With r2SCAN+SOC, we obtain for Hf2GaC in P63/mmc a formation energy of -0.9 eV/atom.

With DFT (PBEsol), we obtain for CsScSe2 in C2/c a formation energy of -1.5 eV/atom.

With DFT (PBEsol), we obtain for AcAg2BSe4 in I222 a formation energy of -0.7 eV/atom.

With DFT (PBEsol), we obtain for CuGaCl4 in I-4 a formation energy of -1.0 eV/atom.

With SOGGA, we obtain for Hf2OS in P63/mmc a formation energy of -1.9 eV/atom.

Calculations on BaAg2SiS4 in I222 with r2SCAN+D3(BJ) (remark: doubtful: it includes the strain energy of another functional's geometry) yield a formation energy of -1.1 eV/atom.

Calculations on Li2CdPbO4 in I-42m with HSE06 hybrid DFT yield a formation energy of -1.3 eV/atom.

With PET-MAD-S 1.6+D3(BJ) (machine-learned potential), we obtain for Fr6H2Br3Cl in Cm a formation energy of -1.4 eV/atom.

Calculations on Sc2In2Al3N7 in R3m with DFT-LDA (remark: doubtful: it includes the strain energy of another functional's geometry) yield a formation energy of -1.3 eV/atom.

With r2SCAN meta-GGA, we obtain for ordered ScIn0.5Ga0.5O3 in P-3m1 a formation energy of -2.7 eV/atom.

Calculations on NbPt4 in I4/m with RPA@r2SCAN yield a formation energy of -0.6 eV/atom.

Calculations on KGaGe in P63/mmc with r2SCAN+D3(BJ) yield a formation energy of -0.3 eV/atom.

Calculations on Pt4Pd3Si in I4/mmm with HSE06 hybrid DFT yield a formation energy of -0.3 eV/atom.

Calculations on TlTeS in P1 with WC yield a formation energy of -0.1 eV/atom.

With r2SCAN meta-GGA, we obtain for ZnTaN2 in P4/mmm a formation energy of -0.6 eV/atom.

Calculations on LaRh2Si2C in I4/mmm with DFT (PBEsol) yield a formation energy of -0.8 eV/atom.